{"compound": "tetragonal Br2 Cd1 Cl2 Cs2", "space_group": "I4/mmm", "method": "r²SCAN+rVV10", "volume per atom [Å³ per atom]": 35}
{"compound": "monoclinic Cr1 F4 Na2", "space_group": "P21/c", "method": "DFT-PBE", "heat of formation [eV/atom]": -2.5}
{"compound": "orthorhombic As1 Cl1 F4", "space_group": "Cmcm", "method": "r²SCAN+D4", "mass density [g/cm³]": 2.96, "decomposition energy (negative if stable) [meV/atom]": 29}
{"compound": "rhombohedral Cu1 N2 U1", "space_group": "R-3m", "method": "DFT-r2SCAN", "theoretical energy gap [eV]": 0.5}
{"compound": "Ba2OTe", "space_group": "P4/nmm", "method": "DFT-r2SCAN", "heat of formation [eV/atom]": -2.5}
{"compound": "cubic Co1 S1 Se1", "space_group": "P213", "system": "transition: Curie", "method": "PBE linear response, mean field", "MFA Curie temperature from linear-response Jij [K]": 413}
{"compound": "orthorhombic Ag1 Cs1 I4 Mg1", "space_group": "I222", "method": "DFT-r2SCAN", "heat of formation [eV/atom]": -1.1}
{"compound": "B2 FeAl", "system": "no spin", "method": "DFT-r2SCAN", "heat of formation [eV/atom]": -0.1, "measured": "FeAl (Pm-3m): formation enthalpy = -51.1 kJ/mol (298 K)"}
{"compound": "tetragonal Hf5 Nb2 Te4", "space_group": "I4mm", "method": "r²SCAN+rVV10", "magnetic moment per atom [Bohr magnetons per atom]": 0.0}
{"compound": "rhombohedral Ca1 Hf1 O6 Sc2", "space_group": "R3", "method": "DFT-r2SCAN", "theoretical direct gap Eg^dir [eV]": 5.19}
{"compound": "RbMn2AsS", "space_group": "Pnma", "method": "r²SCAN+rVV10", "theoretical energy gap [eV]": 1.2}
{"compound": "rhombohedral Cs2 F2 Fe2 O3", "space_group": "R-3c", "method": "DFT-r2SCAN", "magnetic moment per atom [Bohr magnetons per atom]": 0.0}
{"compound": "monoclinic Li4 Mo5 O10", "space_group": "C2/m", "method": "r²SCAN+U", "magnetic moment per atom [Bohr magnetons per atom]": 0.0}
{"compound": "rhombohedral Ba1 Mn6 N6 Sr2", "space_group": "R-3", "method": "r²SCAN+rVV10", "mass density [g/cm³]": 5.70, "decomposition energy (negative if stable) [meV/atom]": 83, "E_coh [eV/atom]": 4.37}
{"compound": "trigonal S2 Th1", "space_group": "P-3m1", "method": "r²SCAN+rVV10", "magnetic moment per atom [Bohr magnetons per atom]": 0.0}
{"compound": "rhombohedral CsGeCl3", "method": "DFT-HSE06", "theoretical direct gap Eg^dir [eV]": 2.43}
{"compound": "cubic Be2 Ir1 Ni1", "space_group": "Fm-3m", "method": "DFT-r2SCAN", "G [GPa]": 128, "modulus of elasticity [GPa]": 324}
{"compound": "orthorhombic Ge2 O6 Si1", "space_group": "Fdd2", "method": "DFT-PBE", "volume per atom [Å³ per atom]": 16}
{"compound": "monoclinic As1 Si1", "space_group": "P2/m", "method": "DFT-r2SCAN", "magnetic moment per atom [Bohr magnetons per atom]": 0.0}
{"compound": "cubic Ga1 Mg1 Mn1 Ni1", "space_group": "F-43m", "method": "DFT-r2SCAN", "magnetic moment per atom [Bohr magnetons per atom]": 1.0}
{"compound": "orthorhombic Ac3 Al1 O6", "space_group": "Cmc21", "method": "DFT-HSE06", "theoretical direct gap Eg^dir [eV]": 5.18, "mass density [g/cm³]": 7.85, "decomposition energy (negative if stable) [meV/atom]": 16}
{"compound": "trigonal H2 Mg2 O1", "space_group": "P-3m1", "method": "r²SCAN+rVV10", "theoretical energy gap [eV]": 5.0}
{"compound": "orthorhombic Cd1 O2 Sr1", "space_group": "Pmmm", "method": "a learned potential, harmonic, on a structure that the potential relaxed and DFT didn't", "lowest Γ-point optical phonon frequency from a machine-learned potential (negative if imaginary) [cm-1]": 71, "maximum phonon frequency at Γ from a machine-learned interatomic potential (no NAC) [cm-1]": 492, "lowest phonon frequency at cell-doubling wavevectors from a machine-learning potential (negative if imaginary) [cm-1]": 38, "largest imaginary phonon frequency from a machine-learning potential (given as negative, 0 if none) [cm-1]": 0, "upper limit of the phonon spectrum predicted by an ML potential [cm-1]": 512, "average phonon frequency from a machine-learning interatomic potential [cm-1]": 233}
{"compound": "Sr2NbMoO6", "space_group": "P4/mmm", "method": "DFT-r2SCAN", "volume per atom [Å³ per atom]": 13}